DFT results

Compound & Symmetry & Method & Volume [Å3/atom] \\
\hline
BaGa$_{3}$Si & I4mm, no. 107 & MS0 & 22 \\